Relaxed structures from a DFT study of Ni on Si's site at the Si core of the Frank partial of vacancy type in SiC (P63mc)

They can include metastable forms and reference structures, such as a clean host or a free molecule. Learned potentials proposed many of the starting structures, and made any amorphous part.

The defect in the dipole's cell (C360NiSi359, net moment 2 μB), relaxed in r2SCAN:
720
Lattice="15.9459 -19.0004 0.0069 16.0182 19.0004 0.1043 0 0 12.3107" pbc="T T T"
Si 19.472 -8.434 0.049
C 21.252 -8.993 0.051
C 14.193 -6.49 0.05
C 19.477 -6.546 0.073
Si 15.979 -5.931 0.069
Si 21.231 -5.863 0.077
C 16.027 -4.06 0.105
C 21.24 -3.998 0.104
C 10.708 -3.708 0.067
Si 17.79 -3.439 0.111
Si 12.547 -3.336 0.104
Si 22.981 -3.314 0.072
C 26.531 -3.305 0.105
C 8.99 2.867 0.12
Si 21.25 3.985 0.148
C 10.689 5.608 0.116
Si 7.118 5.75 0.066
C 21.277 5.846 0.106
C 16.011 5.932 0.124
Si 12.457 6.38 0.12
Si 17.771 6.572 0.116
C 7.127 7.658 0.064
C 12.467 8.259 0.097
C 17.769 8.464 0.091
Si 10.658 8.69 0.086
Si 15.991 9.081 0.091
C 10.661 10.573 0.064
C 17.87 -1.565 0.151
C 12.69 -1.511 0.187
Si 10.98 -0.869 0.236
Si 16.13 -0.935 0.162
Si 21.348 -0.916 0.154
C 16.125 0.93 0.194
Si 14.389 1.552 0.209
Si 19.539 1.55 0.223
C 14.294 3.412 0.163
C 19.493 3.42 0.157
Si 10.734 3.749 0.155
Si 16.032 4.058 0.154
C 11.043 0.919 0.295
C 21.278 0.912 0.304
Si 9.223 1.026 0.398
Si 6.356 0.232 1.223
C 4.495 -0.356 1.344
C 7.999 -3.317 1.406
C 2.631 -2.901 1.443
Si 4.459 -2.305 1.417
Si 0.793 0.325 1.424
C 25.266 0.449 1.354
C 16.786 -16.752 1.468
C 18.619 -14.199 1.519
C 13.234 -14.04 1.5
Si 15.033 -13.489 1.512
Si 20.408 -13.516 1.547
C 15.041 -11.571 1.542
C 9.731 -11.104 1.518
Si 13.285 -10.825 1.535
C 7.945 -8.39 1.501
Si 11.513 -8.149 1.538
C 6.165 -5.675 1.476
Si 7.97 -5.224 1.462
C 30.9 -0.304 1.537
Si 27.197 0.527 1.481
C 6.351 2.287 1.479
Si 2.667 2.879 1.468
C 20.402 -11.586 1.574
Si 18.608 -10.996 1.561
C 18.597 -9.096 1.581
C 13.264 -8.933 1.554
C 23.925 -8.74 1.599
Si 16.828 -8.458 1.577
Si 22.118 -8.303 1.596
C 16.841 -6.568 1.604
C 22.116 -6.435 1.611
C 11.518 -6.267 1.556
Si 18.606 -5.938 1.615
Si 13.337 -5.833 1.592
Si 23.864 -5.706 1.6
C 18.638 -4.064 1.646
C 13.395 -3.984 1.639
C 23.843 -3.887 1.602
Si 20.386 -3.406 1.647
Si 9.817 -3.011 1.61
Si 25.5 -2.973 1.6
C 29.122 -2.926 1.569
Si 24.228 -1.106 1.551
C 27.369 2.516 1.563
Si 29.191 3.024 1.574
Si 8.039 3.31 1.632
Si 23.88 3.786 1.575
C 8.03 5.221 1.618
C 23.935 5.635 1.585
Si 25.755 5.997 1.6
Si 9.778 6.102 1.647
Si 20.416 6.506 1.643
C 9.797 7.986 1.628
Si 7.983 8.38 1.605
C 15.123 8.426 1.634
C 20.419 8.388 1.621
Si 23.995 8.72 1.608
Si 13.328 8.947 1.631
Si 18.656 9.077 1.625
C 13.318 10.848 1.607
C 18.642 10.976 1.606
Si 11.508 11.309 1.598
Si 22.202 11.414 1.602
Si 16.859 11.635 1.603
C 11.493 13.227 1.584
C 16.843 13.557 1.582
Si 13.217 14.097 1.578
Si 18.64 14.174 1.575
Si 14.979 16.756 1.555
Si 15.179 -3.418 1.65
C 15.275 -1.554 1.698
C 20.486 -1.545 1.686
Si 13.548 -0.915 1.725
Si 18.727 -0.937 1.695
Si 16.958 1.563 1.732
C 11.68 3.323 1.706
C 16.896 3.439 1.696
C 22.093 3.354 1.691
Si 13.41 3.993 1.697
Si 18.642 4.055 1.692
C 13.372 5.844 1.663
C 18.642 5.931 1.658
Si 15.125 6.539 1.659
C 9.95 -1.179 1.804
C 13.568 0.928 1.757
C 18.696 0.927 1.752
Si 11.828 1.508 1.808
Si 22.169 1.509 1.883
C 8.765 -0.067 2.046
C 7.283 -0.558 2.611
Si 24.483 1.271 2.834
Si 7.181 -2.51 2.9
Si 3.569 0.306 2.916
C 14.044 -16.692 3.004
Si 15.876 -16.098 3.013
C 15.915 -14.173 3.046
Si 12.383 -13.3 3.043
Si 8.846 -7.851 3.04
C 8.832 -5.951 3.019
Si 5.314 -4.948 3.007
C 5.347 -3.003 2.966
C 1.722 -0.324 2.953
C 28.065 -0.27 3.041
C 3.589 2.238 2.999
Si 5.406 2.91 3.026
Si 17.714 -13.556 3.062
C 17.717 -11.637 3.093
C 12.384 -11.386 3.07
Si 15.942 -10.97 3.087
Si 21.265 -10.883 3.121
Si 10.637 -10.572 3.06
C 15.934 -9.075 3.109
C 21.252 -8.995 3.129
C 10.599 -8.68 3.07
Si 14.177 -8.368 3.101
Si 19.472 -8.434 3.126
Si 24.799 -8.036 3.14
C 14.193 -6.49 3.128
C 19.478 -6.546 3.15
C 24.8 -6.165 3.138
Si 15.979 -5.931 3.146
Si 10.66 -5.573 3.095
Si 26.522 -5.261 3.134
C 10.708 -3.708 3.145
Si 22.987 -3.317 3.138
C 26.494 -3.332 3.139
Si 28.163 -2.333 3.099
C 23.148 -1.42 3.112
Si 29.966 0.355 3.072
C 24.701 3.088 3.095
Si 26.547 3.322 3.111
C 5.384 4.873 3.079
C 26.603 5.244 3.135
Si 7.119 5.75 3.144
Si 23.076 6.323 3.138
C 7.128 7.658 3.142
C 23.078 8.199 3.145
C 10.664 10.569 3.142
C 21.305 10.845 3.143
C 15.975 10.983 3.146
Si 14.174 11.557 3.142
Si 19.539 11.586 3.141
C 14.148 13.497 3.121
C 19.53 13.506 3.119
Si 15.93 14.189 3.117
C 15.91 16.118 3.096
Si 17.732 16.751 3.084
Si 21.234 -5.866 3.153
C 16.026 -4.06 3.184
C 21.248 -3.999 3.174
Si 17.788 -3.438 3.189
Si 12.547 -3.336 3.182
C 17.869 -1.565 3.228
Si 16.13 -0.935 3.239
Si 21.353 -0.915 3.23
C 8.99 2.867 3.197
C 14.294 3.412 3.241
C 19.493 3.421 3.235
Si 10.734 3.749 3.232
Si 21.25 3.987 3.225
Si 16.032 4.058 3.232
C 10.689 5.608 3.194
C 21.277 5.847 3.184
C 16.011 5.931 3.202
Si 12.458 6.379 3.197
Si 17.771 6.572 3.194
C 12.469 8.257 3.175
C 17.769 8.464 3.169
Si 10.66 8.687 3.164
Si 21.323 8.954 3.156
Si 15.992 9.08 3.169
C 12.69 -1.511 3.265
Si 10.98 -0.869 3.314
C 16.125 0.931 3.272
Si 14.389 1.552 3.286
Si 19.538 1.551 3.301
C 11.043 0.919 3.373
C 21.275 0.914 3.382
Si 9.223 1.026 3.476
Si 6.356 0.232 4.3
C 4.495 -0.356 4.421
C 25.26 0.457 4.423
C 16.785 -16.753 4.546
Si 7.97 -5.224 4.54
C 7.999 -3.317 4.484
C 2.632 -2.901 4.52
Si 4.459 -2.306 4.494
Si 0.793 0.324 4.501
Si 2.666 2.878 4.546
C 18.619 -14.199 4.597
C 13.234 -14.039 4.577
Si 15.033 -13.489 4.59
Si 20.408 -13.517 4.625
C 15.042 -11.571 4.62
C 9.731 -11.102 4.595
Si 18.608 -10.996 4.639
Si 13.286 -10.824 4.613
C 13.264 -8.932 4.632
C 7.945 -8.39 4.579
Si 11.512 -8.149 4.616
C 11.517 -6.267 4.634
C 6.165 -5.675 4.553
C 29.114 -2.932 4.643
Si 24.225 -1.105 4.616
C 30.897 -0.306 4.613
Si 27.19 0.529 4.556
C 6.351 2.287 4.557
C 27.368 2.518 4.64
Si 14.976 16.755 4.631
C 20.402 -11.587 4.651
C 18.597 -9.096 4.659
C 23.925 -8.744 4.678
Si 16.828 -8.458 4.655
Si 22.118 -8.304 4.673
C 16.841 -6.568 4.682
C 22.116 -6.436 4.688
Si 18.607 -5.938 4.692
Si 13.337 -5.833 4.669
Si 23.865 -5.71 4.678
C 18.641 -4.064 4.72
C 13.394 -3.984 4.716
C 23.841 -3.89 4.675
Si 15.178 -3.418 4.728
Si 20.391 -3.406 4.719
Si 9.817 -3.011 4.688
Si 25.494 -2.974 4.669
Si 29.19 3.025 4.652
Si 8.039 3.31 4.71
Si 23.88 3.796 4.656
C 8.03 5.221 4.696
C 23.935 5.642 4.667
C 13.372 5.844 4.741
C 18.642 5.931 4.736
Si 25.756 6 4.679
Si 9.778 6.101 4.725
Si 15.126 6.539 4.736
Si 20.417 6.506 4.722
C 9.798 7.985 4.706
Si 7.983 8.378 4.683
C 15.124 8.425 4.712
C 20.419 8.389 4.699
Si 23.995 8.719 4.686
Si 13.33 8.945 4.709
Si 18.656 9.077 4.703
C 13.32 10.845 4.685
C 18.643 10.976 4.684
Si 11.511 11.303 4.679
Si 22.202 11.414 4.68
Si 16.858 11.634 4.681
C 11.497 13.218 4.667
C 16.843 13.556 4.66
Si 13.219 14.091 4.658
Si 18.64 14.174 4.653
C 15.275 -1.554 4.776
C 20.484 -1.545 4.76
Si 13.548 -0.914 4.802
Si 18.727 -0.937 4.771
C 13.568 0.928 4.835
C 18.694 0.927 4.829
Si 16.957 1.563 4.81
C 11.68 3.323 4.784
C 16.896 3.439 4.774
C 22.094 3.356 4.769
Si 13.41 3.992 4.775
Si 18.642 4.055 4.769
C 9.95 -1.179 4.882
Si 11.828 1.508 4.886
Si 22.167 1.511 4.96
C 8.765 -0.067 5.124
C 7.283 -0.558 5.689
Si 24.481 1.27 5.908
C 5.347 -3.003 6.044
Si 7.181 -2.51 5.978
C 1.722 -0.324 6.03
Si 3.569 0.306 5.993
C 14.044 -16.692 6.081
Si 15.876 -16.098 6.09
C 15.915 -14.173 6.124
Si 17.714 -13.556 6.139
Si 12.383 -13.3 6.121
C 12.383 -11.386 6.148
Si 10.637 -10.572 6.138
C 10.599 -8.681 6.149
Si 8.846 -7.851 6.118
C 8.832 -5.951 6.096
Si 5.314 -4.948 6.085
C 28.065 -0.27 6.116
Si 29.966 0.355 6.149
C 3.589 2.238 6.076
Si 5.406 2.91 6.104
C 17.717 -11.637 6.171
Si 15.942 -10.97 6.164
Si 21.265 -10.883 6.199
C 15.934 -9.075 6.186
C 21.252 -8.995 6.207
Si 14.177 -8.368 6.179
Si 19.472 -8.434 6.204
Si 24.799 -8.036 6.219
C 14.193 -6.49 6.206
C 19.478 -6.546 6.227
C 24.8 -6.165 6.217
Si 15.978 -5.931 6.224
Si 21.233 -5.866 6.23
Si 10.66 -5.573 6.173
Si 26.522 -5.261 6.213
C 21.248 -3.999 6.248
C 10.708 -3.708 6.223
Si 22.987 -3.317 6.211
C 26.494 -3.332 6.195
Si 28.163 -2.333 6.177
C 23.147 -1.42 6.183
C 24.701 3.087 6.174
Si 26.547 3.321 6.189
C 5.384 4.873 6.157
C 26.603 5.243 6.213
Si 7.119 5.75 6.222
Si 23.077 6.322 6.219
C 7.128 7.658 6.22
C 23.079 8.198 6.225
C 17.769 8.464 6.247
Si 10.66 8.687 6.243
Si 21.323 8.953 6.234
Si 15.992 9.08 6.247
C 10.664 10.569 6.222
C 21.305 10.844 6.221
C 15.975 10.983 6.225
Si 14.174 11.557 6.22
Si 19.539 11.586 6.219
C 14.148 13.497 6.201
C 19.53 13.506 6.197
Si 15.93 14.189 6.195
C 15.91 16.118 6.171
Si 17.732 16.751 6.16
C 16.025 -4.06 6.26
Si 17.787 -3.438 6.264
Si 12.547 -3.336 6.26
C 17.868 -1.565 6.305
C 12.69 -1.511 6.343
Si 16.129 -0.935 6.317
Si 21.352 -0.915 6.303
C 16.124 0.931 6.349
C 8.99 2.867 6.275
C 14.294 3.412 6.319
C 19.493 3.42 6.313
Si 10.734 3.749 6.31
Si 21.251 3.986 6.304
Si 16.032 4.058 6.309
C 10.689 5.608 6.272
C 21.278 5.847 6.263
C 16.011 5.932 6.28
Si 12.458 6.379 6.275
Si 17.771 6.572 6.272
C 12.469 8.257 6.253
Si 10.98 -0.869 6.392
Si 14.388 1.552 6.364
Si 19.537 1.55 6.378
C 11.043 0.919 6.45
C 21.273 0.913 6.458
Si 9.223 1.026 6.554
Si 6.356 0.232 7.378
C 4.495 -0.356 7.499
C 25.265 0.45 7.495
C 16.786 -16.752 7.623
C 6.165 -5.675 7.631
Si 7.97 -5.224 7.617
C 7.999 -3.317 7.562
C 2.631 -2.901 7.598
Si 4.459 -2.305 7.572
Si 0.793 0.325 7.578
Si 27.195 0.528 7.633
C 6.351 2.287 7.634
Si 2.667 2.879 7.623
C 18.619 -14.199 7.675
C 13.234 -14.04 7.655
Si 15.032 -13.489 7.667
Si 20.408 -13.516 7.703
C 15.041 -11.571 7.697
C 20.402 -11.586 7.729
C 9.731 -11.105 7.673
Si 18.608 -10.996 7.717
Si 13.285 -10.825 7.691
C 18.597 -9.096 7.736
C 13.264 -8.933 7.71
Si 16.828 -8.458 7.732
C 7.945 -8.39 7.657
Si 11.513 -8.149 7.694
C 11.518 -6.267 7.712
Si 13.337 -5.833 7.747
C 23.843 -3.886 7.749
Si 25.5 -2.973 7.74
C 29.124 -2.926 7.716
Si 24.226 -1.107 7.681
C 30.9 -0.304 7.69
C 27.368 2.516 7.716
Si 29.191 3.024 7.729
Si 23.881 3.781 7.739
C 23.936 5.631 7.749
C 11.493 13.228 7.749
C 16.843 13.557 7.738
Si 13.218 14.097 7.737
Si 18.64 14.174 7.731
Si 14.98 16.757 7.706
C 23.925 -8.74 7.758
Si 22.118 -8.303 7.751
C 16.84 -6.569 7.759
C 22.116 -6.435 7.765
Si 18.606 -5.938 7.769
Si 23.864 -5.706 7.756
C 18.637 -4.065 7.795
C 13.395 -3.984 7.794
Si 15.179 -3.418 7.805
Si 20.385 -3.407 7.791
Si 9.817 -3.011 7.765
C 20.483 -1.546 7.835
Si 18.724 -0.937 7.848
Si 8.039 3.31 7.788
C 22.095 3.35 7.847
Si 18.641 4.055 7.847
C 8.03 5.221 7.774
C 13.372 5.844 7.819
C 18.642 5.931 7.814
Si 25.755 5.996 7.757
Si 9.778 6.102 7.803
Si 15.125 6.539 7.814
Si 20.416 6.506 7.8
C 9.798 7.986 7.784
Si 7.983 8.38 7.762
C 15.123 8.426 7.79
C 20.419 8.388 7.777
Si 23.995 8.719 7.764
Si 13.328 8.947 7.787
Si 18.656 9.077 7.781
C 13.318 10.848 7.764
C 18.643 10.976 7.762
Si 11.508 11.31 7.761
Si 22.203 11.414 7.757
Si 16.859 11.635 7.759
C 15.276 -1.554 7.854
Si 13.549 -0.915 7.88
C 13.568 0.928 7.913
C 18.693 0.927 7.906
Si 16.956 1.563 7.888
C 11.68 3.323 7.861
C 16.896 3.439 7.852
Si 13.41 3.993 7.853
C 9.95 -1.179 7.96
Si 11.828 1.508 7.964
Si 22.165 1.505 8.034
C 8.765 -0.067 8.202
C 7.283 -0.558 8.766
Si 24.478 1.232 8.986
C 5.347 -3.003 9.122
Si 7.181 -2.51 9.055
C 1.722 -0.323 9.107
Si 3.568 0.306 9.071
C 14.045 -16.692 9.158
Si 15.877 -16.097 9.168
C 15.915 -14.172 9.202
Si 17.714 -13.555 9.217
Si 12.381 -13.304 9.199
C 17.717 -11.636 9.248
C 12.382 -11.39 9.225
Si 15.942 -10.971 9.242
Si 10.636 -10.574 9.215
C 10.599 -8.682 9.226
Si 8.846 -7.851 9.195
C 8.832 -5.951 9.174
Si 5.313 -4.948 9.162
C 26.533 -3.304 9.227
C 23.143 -1.425 9.248
C 28.076 -0.266 9.191
Si 29.969 0.357 9.226
C 3.589 2.239 9.154
Si 5.406 2.91 9.182
C 5.384 4.873 9.235
C 15.908 16.12 9.25
Si 17.731 16.751 9.238
Si 21.265 -10.882 9.277
C 15.934 -9.075 9.264
C 21.252 -8.993 9.285
Si 14.177 -8.368 9.256
Si 19.472 -8.434 9.282
Si 24.797 -8.026 9.3
C 14.193 -6.49 9.283
C 19.477 -6.546 9.304
C 24.796 -6.151 9.299
Si 15.979 -5.931 9.302
Si 21.231 -5.864 9.306
Si 10.66 -5.572 9.251
Si 26.512 -5.234 9.302
C 16.027 -4.06 9.338
C 21.238 -3.999 9.318
C 10.708 -3.708 9.301
Si 17.79 -3.439 9.343
Si 12.547 -3.336 9.337
Si 22.978 -3.314 9.278
Si 28.166 -2.319 9.253
C 24.701 3.055 9.263
Si 26.546 3.308 9.269
C 26.599 5.234 9.291
C 10.689 5.608 9.35
Si 7.119 5.75 9.299
C 21.277 5.845 9.34
Si 23.076 6.321 9.296
Si 17.771 6.572 9.349
C 7.127 7.658 9.298
C 23.078 8.197 9.302
C 12.467 8.259 9.33
C 17.768 8.464 9.324
Si 10.659 8.69 9.321
Si 21.323 8.953 9.312
Si 15.991 9.081 9.324
C 10.661 10.574 9.3
C 21.305 10.844 9.299
C 15.974 10.984 9.302
Si 14.174 11.559 9.298
Si 19.539 11.586 9.296
C 14.148 13.5 9.278
C 19.53 13.507 9.274
Si 15.93 14.191 9.273
C 17.87 -1.565 9.384
C 12.691 -1.511 9.421
Si 16.13 -0.935 9.395
Si 21.341 -0.917 9.38
C 16.125 0.93 9.427
Si 14.389 1.552 9.442
C 8.99 2.867 9.353
C 14.294 3.412 9.397
C 19.493 3.419 9.39
Si 10.734 3.749 9.388
Si 21.25 3.984 9.381
Si 16.032 4.058 9.387
C 16.01 5.932 9.357
Si 12.457 6.38 9.353
Si 10.98 -0.869 9.469
C 11.043 0.919 9.528
C 21.272 0.91 9.534
Si 19.536 1.55 9.455
Si 9.223 1.026 9.632
Si 6.356 0.232 10.456
C 7.999 -3.317 10.639
Si 4.458 -2.305 10.65
C 4.494 -0.356 10.577
C 25.275 0.351 10.588
C 16.786 -16.752 10.701
C 13.231 -14.044 10.732
Si 15.031 -13.491 10.745
C 7.945 -8.39 10.734
C 6.165 -5.675 10.709
Si 7.97 -5.224 10.695
C 2.631 -2.901 10.676
Si 0.793 0.325 10.656
Si 27.205 0.504 10.715
C 6.351 2.287 10.712
Si 2.667 2.879 10.701
C 18.619 -14.199 10.752
Si 20.408 -13.516 10.78
C 15.04 -11.572 10.775
C 20.402 -11.586 10.807
C 9.73 -11.106 10.751
Si 18.608 -10.996 10.794
Si 13.284 -10.826 10.769
C 18.597 -9.096 10.814
C 13.264 -8.934 10.787
C 23.923 -8.74 10.834
Si 16.828 -8.458 10.81
Si 22.118 -8.299 10.829
Si 11.513 -8.15 10.771
C 16.841 -6.568 10.837
C 22.113 -6.428 10.843
C 11.518 -6.267 10.789
Si 18.607 -5.938 10.847
Si 13.337 -5.833 10.825
Si 23.86 -5.679 10.833
C 23.769 -3.85 10.83
Si 9.817 -3.011 10.843
Ni 25.524 -3.017 10.821
C 29.117 -2.924 10.798
Si 24.16 -1.179 10.771
C 30.899 -0.304 10.769
C 27.364 2.501 10.795
Si 29.189 3.018 10.807
Si 23.88 3.782 10.812
C 23.934 5.632 10.822
Si 25.754 5.994 10.834
Si 7.982 8.381 10.839
Si 23.995 8.719 10.841
C 13.318 10.848 10.841
C 18.642 10.976 10.839
Si 11.51 11.314 10.835
Si 22.203 11.414 10.835
Si 16.858 11.635 10.837
C 11.497 13.227 10.822
C 16.843 13.557 10.815
Si 13.217 14.099 10.813
Si 18.64 14.174 10.808
Si 14.976 16.756 10.786
C 18.642 -4.064 10.876
C 13.396 -3.984 10.872
Si 15.179 -3.418 10.883
Si 20.393 -3.409 10.875
C 15.276 -1.554 10.932
C 20.488 -1.546 10.918
Si 18.727 -0.939 10.928
Si 8.039 3.31 10.865
C 11.68 3.323 10.939
C 22.094 3.349 10.924
C 16.896 3.439 10.93
Si 13.41 3.993 10.93
Si 18.641 4.055 10.925
C 8.03 5.221 10.851
C 13.372 5.845 10.897
C 18.641 5.931 10.892
Si 9.777 6.102 10.88
Si 15.125 6.54 10.892
Si 20.416 6.506 10.877
C 9.797 7.987 10.862
C 15.122 8.426 10.868
C 20.418 8.388 10.855
Si 13.328 8.948 10.864
Si 18.656 9.077 10.858
C 9.95 -1.179 11.037
Si 13.549 -0.915 10.958
C 13.568 0.927 10.991
C 18.696 0.926 10.985
Si 11.828 1.508 11.042
Si 16.958 1.562 10.966
Si 22.165 1.504 11.11
C 8.765 -0.067 11.279
C 7.283 -0.558 11.844
Si 7.181 -2.51 12.133
Si 3.568 0.306 12.149
Si 24.491 1.231 12.067
C 14.045 -16.692 12.237
Si 15.877 -16.097 12.245
Si 5.313 -4.948 12.24
C 5.347 -3.003 12.2
C 1.722 -0.323 12.186
C 3.589 2.239 12.232
C 15.915 -14.172 12.279
Si 17.714 -13.555 12.294
Si 12.381 -13.304 12.276
C 17.717 -11.636 12.326
C 12.382 -11.389 12.303
Si 15.942 -10.971 12.319
Si 10.636 -10.573 12.293
C 15.934 -9.075 12.341
C 10.599 -8.681 12.303
Si 14.177 -8.368 12.334
Si 8.846 -7.851 12.273
C 8.832 -5.951 12.251
Si 10.66 -5.572 12.328
Si 28.163 -2.319 12.331
C 28.078 -0.266 12.278
Si 29.97 0.357 12.307
Si 5.406 2.91 12.259
C 24.702 3.061 12.32
Si 26.547 3.311 12.343
C 5.384 4.873 12.312
C 15.908 16.12 12.328
Si 17.731 16.751 12.316
Si 21.265 -10.882 12.354
Si 24.797 -8.027 12.37
C 24.795 -6.152 12.366
Si 26.512 -5.234 12.355
C 23.153 -1.424 12.354
C 26.6 5.236 12.368
Si 23.076 6.322 12.371
C 23.078 8.198 12.378
Si 21.322 8.954 12.389
C 21.305 10.845 12.376
C 15.974 10.984 12.38
Si 14.174 11.559 12.375
Si 19.539 11.586 12.374
C 14.148 13.5 12.355
C 19.53 13.507 12.352
Si 15.93 14.191 12.35
